Calculated properties

Compound & Symmetry & System & Theory & Remark & Result \\
\hline
bixbyite In2O3 & - & gallium–nitrogen defect pair (GaIn–NO), charge +2, spin 1/2, on the In site with 6 O at a mean 2.19 Å, about C1 symmetry, nucleus: In with 5 O at 2.16 to 2.18 Å and 1 N at 2.54 Å, 2.54 Å from the atom with the most spin & PBEsol on HSE06 geometries & - & ¹¹⁵In nuclear quadrupole coupling constant 154 MHz; Voronoi spin population of the atom -0.001 electrons \\
InGaZnO4 & P2/m & zinc–vacancy defect pair (ZnGa–VO), Ga and Zn ordered in rows, charge 0, spin 1/2, on the O site with 2 Ga and 2 Zn at a mean 1.99 Å, about Cs symmetry, nucleus: In with 6 O at 2.15 to 2.23 Å, 3.56 Å from the atom with the most spin, mean of 2 alike & HSE06 & this charge is never the stable one & ¹¹⁵In nuclear quadrupole coupling constant 185 MHz; ηQ 0.53; Voronoi spin population of the atom 0.003 electrons; l = 0 projected spin population in the atom's PAW sphere 0.003 electrons; local p-channel spin population (PAW-sphere projection) 0.001 electrons \\